Calculated properties

CrGaGeO6 (space group P42nm); r²SCAN+U; nearest neighbours (Cr–O): 1.86 Å; nearest neighbours (Ge–O): 1.88 Å; nearest neighbours (Ga–O): 1.95 Å
F6KNa2Ti (space group P1); r²SCAN+U; nearest neighbours (Ti–F): 1.95 Å; nearest neighbours (Na–F): 2.19 Å; nearest neighbours (K–F): 2.50 Å
CaP3Sr3 (space group P213); r²SCAN+rVV10; nearest neighbours (Ca–P): 2.95 Å; nearest neighbours (Sr–P): 3.01 Å
C30H26MnN4O4S2 (space group P-1); r²SCAN+rVV10; nearest neighbours (N–H): 1.03 Å; nearest neighbours (H–C): 1.08 Å; nearest neighbours (N–C): 1.18 Å; nearest neighbours (C–O): 1.29 Å; nearest neighbours (C–C): 1.37 Å; nearest neighbours (C–S): 1.62 Å